1. Zr₃Y₂La₂O₁₂ (R3̄), Lu at the La position, 1-in-4 replacement: r²SCAN+SOC (remark: doubtful: it includes the strain energy of another functional's geometry) energy of substitution 0.11 eV
2. GaRh₂Hf (I4/mmm), Ru at the Rh position, 1-in-16 replacement: DFT (PBEsol) energy of substitution 0.55 eV
3. GaPdY₂ (P2₁/m), Au at the Pd position, 1-in-8 replacement: r²SCAN+SOC (remark: doubtful: it includes the strain energy of another functional's geometry) energy of substitution -0.16 eV
4. Ba2FeTaO6 (Fm-3m), Sn substituting for Fe, 1 in 4: r²SCAN+rVV10 (remark: not the ground state; doubtful: the run may have ended in a false, metastable or unconverged electronic or spin state) energy of substitution -0.23 eV